{"compound": "FePbF6", "space_group": "R-3", "system": "on the lattice of FeSnF6", "method": "r2SCAN", "minimum optical phonon frequency ω_min at the Γ point (imaginary modes negative) [1/cm]": 93.25}
{"compound": "As2Cd2Ge2P2PbSn", "space_group": "P1, triclinic", "system": "(100)-plane biaxial strain: +1.6%", "method": "rVV10", "D(E) averaged from about 0.2 eV below to about 0.2 eV above EF [states/eV per atom]": 0.141}
{"compound": "AlScSi", "space_group": "Cmcm, orthorhombic", "method": "PBEsol", "minimum optical phonon frequency ω_min at the Γ point (imaginary modes negative) [1/cm]": 157.7, "electron-phonon coupling constant λ": 0.269, "300 K electron mean free path [nm]": 11.63}
{"compound": "HfNb2C2N", "space_group": "P3m1", "method": "r2SCAN", "volume [A^3/atom]": 11.5}
{"compound": "Sb4SeTe5", "space_group": "C2/m, monoclinic", "method": "SevenNet-0+D3(BJ) (machine-learned potential)", "E_form [eV/atom]": -0.18}
{"compound": "AuCoNa2O4", "space_group": "Cm, monoclinic", "system": "(100)-plane biaxial strain: +1.5%", "method": "AM05+U", "largest on-site spin moment [μ_B]": 1.718}
{"compound": "NbCo2Ni", "space_group": "P4/mmm", "method": "WC", "magnetization M [μB per atom]": 0.19}
{"compound": "Br4Cl2NaTeTl", "space_group": "C2, monoclinic", "method": "PBEsol", "speed of sound (shear waves, polycrystal) [km/s]": 0.975, "Debye temperature derived from elastic moduli [K]": 101.0}
{"compound": "BiO8Sb3", "space_group": "C2, monoclinic", "system": "(001)-plane biaxial strain: +1%", "method": "MS1", "volume [A^3/atom]": 13.4}
{"compound": "Zn2GeO4 (zinc germanate)", "space_group": "Imma, orthorhombic", "system": "lattice fixed to that of Zn2ZrO4", "method": "SevenNet-l3i5+D3(BJ) (machine-learned potential)", "minimum optical phonon frequency ω_min at the Γ point (imaginary modes negative) [1/cm]": 35.26}
{"compound": "Cd4Hg3S6Se", "space_group": "R3m, rhombohedral", "system": "under 1 GPa pressure", "method": "r2SCAN", "calculated direct gap Eg,dir [eV]": 0.181}
{"compound": "FNPbSnSr6", "space_group": "F-43m, cubic", "method": "B3LYP", "calculated Eg [eV]": 0.81}